Computed values

compound  method  remark  result
gas-phase reaction between HfCl4 and SiCl3 yielding HfCl3 and SiCl4 by abstraction  r2SCAN-D4//ωB97X-D3(BJ)  the same calculation in ωB97M-V missed its lab check on transition metals' reaction enthalpies; strong spin-orbit coupling is left out  298 K reaction enthalpy 54.5 kJ mol⁻¹
the gas-phase reaction Al(OtBu)3 + HF → AlF(OtBu)2 + tBuOH  r2SCAN-D4//PBE0-D3(BJ)  not checked against measurements  ΔH_298K for the reaction -43.5 kJ mol⁻¹